First-principles data

An O atom (bonded to 2 In and 1 Zn at 1.89 to 2.10 Å) in reduced-density amorphous InGaZnO4 (ρ = 4.75 g cm⁻³) (defect-free, melt-quenched sample 2) was studied in LAK on r2SCAN geometries (remark: such values missed their lab check; a learned potential made the glass), where its ¹⁷O quadrupole coupling constant (C_Q) equals 2.69 MHz.
Within HSE06 on r2SCAN geometries, an O atom (bonded to 2 In and 1 Ga; 3.31 Å from the defect) at interstitial H (charge -1; as a hydroxyl; nearest metals Ga at 2.4 Å, In at 2.4 Å, Ga at 2.4 Å, In at 2.7 Å and Ga at 2.7 Å) in amorphous In-Ga oxide (In:Ga = 2:1) (remark: such values missed their lab check; a learned potential made the glass; the structure isn't a minimum in HSE06; metals trap two of the electrons, and in HSE06 such forms are almost never as stable as charge +1) is found to have a ¹⁷O quadrupole coupling constant (C_Q) of 3.56 MHz.
Within LAK on r2SCAN geometries, an O atom (bonded to 1 In and 2 Ga; 2.27 Å from the defect) at interstitial H (charge +1; as a hydroxyl; nearest metals Ga at 2.4 Å, Zn at 2.6 Å, Zn at 2.8 Å, Ga at 2.8 Å and In at 3.0 Å) in amorphous mixed oxide of indium, gallium and zinc in the atomic proportions 1:1:2 (remark: such values missed their lab check; a learned potential made the glass) is found to have a ¹⁷O quadrupole coupling constant (C_Q) of 4.78 MHz.
Within LAK on r2SCAN geometries, an O atom (of a hydroxyl; neighbours Ga at 1.92 Å (which has 5 O), In at 2.26 Å (6 O), In at 2.54 Å (6 O); H at 1.028 Å; 1.03 Å from the defect) at interstitial H (charge -1; as a hydroxyl; nearest metals Ga at 2.3 Å, Zn at 2.5 Å, Ga at 2.6 Å, In at 2.8 Å and In at 2.8 Å) in amorphous mixed oxide of indium, gallium and zinc in the atomic proportions 3:2:1 (remark: such values missed their lab check; a learned potential made the glass; metals trap two of the electrons, and in HSE06 such forms are almost never as stable as charge +1; includes a lasting rearrangement of the glass) is found to have a ¹⁷O quadrupole coupling constant (C_Q) of 4.28 MHz and a quadrupolar asymmetry parameter ηQ of 0.33.
An O atom (bonded to 1 In, 1 Ga and 2 Zn at 1.87 to 2.18 Å) in amorphous In-Ga-Zn oxide (In:Ga:Zn = 2:1:1) (defect-free, quenched sample 1) was studied in r2SCAN with semicore states (remark: such values missed their lab check; a learned potential made the glass), where its ¹⁷O quadrupole coupling constant (C_Q) equals -1.89 MHz.
An O atom (bonded to 3 In and 1 Zn at 2.01 to 2.37 Å) in amorphous In-Zn-O with In:Zn = 2:1 (defect-free, melt-quenched sample 1) was studied in LAK on r2SCAN geometries (remark: such values missed their lab check; a learned potential made the glass), where its ¹⁷O quadrupole coupling constant (C_Q) equals 1.53 MHz.
Within HSE06 on r2SCAN geometries, an O atom (bonded to 2 Ga and 1 Zn; 3.06 Å from the defect) at an O vacancy holding one H (charge +1; as H on metal; the missing O was bonded to 2 Ga and 1 Zn; nearest metals Ga at 1.7 Å, Zn at 1.9 Å, Ga at 2.1 Å, Ga at 2.9 Å and In at 3.5 Å) in amorphous mixed oxide of indium, gallium and zinc in the atomic proportions 1:3:2 (remark: such values missed their lab check; a learned potential made the glass) is found to have a ¹⁷O quadrupole coupling constant (C_Q) of 6.05 MHz.
An O atom (bonded to 4 In; to 3 In without the defect; 3.42 Å from the defect) at an O vacancy holding one H (charge -1; as H on metal; the missing O was bonded to 2 In and 1 Ga; nearest metals Ga at 2.0 Å, In at 2.7 Å, In at 3.0 Å, In at 3.1 Å and In at 3.4 Å) in amorphous mixed oxide of indium, gallium and zinc in the atomic proportions 10:1:1 was studied in r2SCAN (remark: such values missed their lab check; a learned potential made the glass; it may ionize in a larger cell; metals trap two of the electrons, and in HSE06 such forms are almost never as stable as charge +1; includes a lasting rearrangement of the glass), where its ¹⁷O quadrupole coupling constant (C_Q) equals 2.53 MHz and its quadrupolar asymmetry parameter ηQ equals 0.52.
An O atom (bonded to 1 Ga and 3 Zn; 3.02 Å from the defect) at interstitial H (charge -1; as H on metal; nearest metals Zn at 1.6 Å, Zn at 1.6 Å, In at 2.7 Å, Zn at 3.1 Å and Zn at 3.2 Å) in amorphous mixed oxide of indium, gallium and zinc in the atomic proportions 1:3:6 was studied in HSE06 on r2SCAN geometries (remark: such values missed their lab check; a learned potential made the glass; usually not the lowest form at this charge; includes a lasting rearrangement of the glass), where its ¹⁷O quadrupole coupling constant (C_Q) equals 3.44 MHz.
Within LAK on r2SCAN geometries, an O atom (bonded to 2 Ga and 1 Zn at 1.83 to 1.90 Å) in amorphous mixed oxide of indium, gallium and zinc in the atomic proportions 2:2:1 (defect-free, melt-quenched sample 5) (remark: such values missed their lab check; a learned potential made the glass) is found to have a ¹⁷O quadrupole coupling constant (C_Q) of 5.45 MHz.
An O atom (of a hydroxyl; neighbours In at 2.18 Å (which has 6 O), In at 2.19 Å (6 O); H at 0.981 Å; 0.98 Å from the defect) at interstitial H (charge +1; as a hydroxyl; nearest metals In at 2.7 Å, In at 2.7 Å, In at 2.7 Å, Ga at 3.0 Å and In at 3.3 Å) in amorphous In-Ga-O with In:Ga = 1:1 was studied in r2SCAN (remark: such values missed their lab check; a learned potential made the glass), where its ¹⁷O quadrupole coupling constant (C_Q) equals -4.97 MHz and its quadrupolar asymmetry parameter ηQ equals 0.68.
Within r2SCAN, an O atom (bonded to 3 In and 1 Zn; 3.66 Å from the defect) at interstitial H (charge -1; as a hydroxyl; nearest metals In at 2.3 Å, In at 2.7 Å, Zn at 2.8 Å, In at 2.8 Å and Zn at 3.0 Å) in amorphous In-Zn-O with In:Zn = 1:1 (remark: such values missed their lab check; a learned potential made the glass; it may ionize in a larger cell; metals trap two of the electrons, and in HSE06 such forms are almost never as stable as charge +1; includes a lasting rearrangement of the glass) is found to have a ¹⁷O quadrupole coupling constant (C_Q) of 2.34 MHz and a quadrupolar asymmetry parameter ηQ of 0.85.
An O atom (bonded to 3 In and 1 Zn at 2.07 to 2.42 Å) in amorphous In-Zn-O with In:Zn = 5:1 (defect-free, melt-quenched sample 1) was studied in r2SCAN with semicore states (remark: such values missed their lab check; a learned potential made the glass), where its ¹⁷O quadrupole coupling constant (C_Q) equals 3.55 MHz.
An O atom (bonded to 2 In and 1 Ga; 3.28 Å from the defect) at an O vacancy holding one H (charge -1; as H on metal; the missing O was bonded to 3 In and 1 Zn; nearest metals In at 1.9 Å, In at 2.2 Å, In at 2.2 Å, In at 2.4 Å and Zn at 2.9 Å) in amorphous mixed oxide of indium, gallium and zinc in the atomic proportions 4:2:3 was studied in HSE06 on r2SCAN geometries (remark: such values missed their lab check; a learned potential made the glass; it may ionize in a larger cell; metals trap two of the electrons, and in HSE06 such forms are almost never as stable as charge +1), where its ¹⁷O quadrupole coupling constant (C_Q) equals 5.42 MHz.
Within LAK on r2SCAN geometries, an O atom (bonded to 2 In and 1 Zn; 2.56 Å from the defect) at an O vacancy (charge +2; the missing O was bonded to 3 In; nearest metals In at 2.1 Å, In at 2.2 Å, In at 2.6 Å, In at 2.7 Å and Zn at 3.6 Å) in amorphous mixed oxide of indium, gallium and zinc in the atomic proportions 3:1:2 (remark: such values missed their lab check; a learned potential made the glass) is found to have a ¹⁷O quadrupole coupling constant (C_Q) of 4.55 MHz.
An O atom (bonded to 2 In and 2 Ga; 3.51 Å from the defect) at interstitial H (charge +1; as a hydroxyl; nearest metals In at 2.5 Å, Ga at 2.7 Å, In at 2.7 Å, In at 2.9 Å and Ga at 2.9 Å) in amorphous mixed oxide of indium, gallium and zinc in the atomic proportions 2:1:2 was studied in HSE06 on r2SCAN geometries (remark: such values missed their lab check; a learned potential made the glass), where its ¹⁷O quadrupole coupling constant (C_Q) equals -2.17 MHz.